Computed values

[r2SCAN meta-GGA] Zr₂Cu₄SiGe₃ (Amm2): formation energy per atom = -0.37 eV atom⁻¹
[r2SCAN meta-GGA] Cd₅S₃SeTe (Imm2): formation energy per atom = -0.74 eV atom⁻¹
[SevenNet-l3i5 (machine-learned potential)] HfTiNbCu (P4mm) (remark: doubtful: it relaxed to a cell whose proportions differ from the given one's by over 8%): formation energy per atom = -0.07 eV atom⁻¹
[DFT (PBEsol)] Cd₂Hg₃Te₅ (I4̄m2): formation energy per atom = -0.24 eV atom⁻¹